Calculated properties

| formula | symmetry | theory | result |
|---|---|---|---|
| TlSe-type KInS2 | - | TASK | directionally averaged hole effective mass (harmonic mean) 1.120 m_0 |
| monoclinic Al3GaSe6 | Cm | r2SCAN | directionally averaged hole effective mass (harmonic mean) 0.574 m_0; maximum phonon frequency at Γ (simulation cell) 447.1 cm^-1; enthalpy of mixing ΔH_mix from the I41md end members Ga2Se3 and Al2Se3 1.479 meV per atom |
| Si3Ge3N8 | R-3m | r2SCAN | directionally averaged hole effective mass (harmonic mean) 0.645 m_0 |
| Ge5SiN8 | F-43m | LDA | directionally averaged hole effective mass (harmonic mean) 0.693 m_0 |